{"formula": "ordered Sn₀.₂₅Ge₀.₅Si₀.₂₅", "sg": "#8", "case": "ordered, space group Cm, 50% unlike pairs", "xc": "GGA-PBE", "energy difference ΔE with respect to the Cm arrangement having 62% dissimilar-atom pairs [meV per atom]": 9.803}